## monoclinic ReMnBr2Cl4 (C2, No. 5)
r²SCAN with spin-orbit coupling in second variation results
orbital moment of the most magnetic atom in r2SCAN: 0.001 μB

## orthorhombic PdMgCsF5 (Cmcm, No. 63)
r²SCAN+rVV10 results
volume: 14.4 Å³/atom

## orthorhombic HgPdC2N2 (Imm2, No. 44)
r²SCAN+rVV10 results
net moment: 0.00 μB/atom

## monoclinic TiCuTlF7 (P21, No. 4)
r²SCAN+U results
density: 5.31 g/cm³
energy above competing phases: 29 meV/atom

## monoclinic CuBaTe2 (P21/c, No. 14)
r²SCAN results
density: 6.23 g/cm³
energy above competing phases: 88 meV/atom
cohesive energy: 3.63 eV/atom
states at Fermi level: 0.09 per eV per atom

## hexagonal Al3Hf4 (P6/mmm, No. 191)
PBE results
density: 9.77 g/cm³
energy above competing phases: -36 meV/atom
cohesive energy: 5.52 eV/atom
states at Fermi level: 0.38 per eV per atom
experiment: density = 9.844 g/cm³ (X-ray)

## trigonal MoFeCl6 (P-31c, No. 163)
r²SCAN+U+rVV10 results
volume: 23.8 Å³/atom

## orthorhombic AuBr (Cmcm, No. 63), gap: HSE06, wavelength: 589, thickness: 500
r²SCAN+D4 with independent particles and HSE06's gap, where absorption reaches 1 per μm results
remark: by direct transitions alone, 0.65 eV above the indirect gap
photon energy at which absorption reaches 1 per μm: 3.33 eV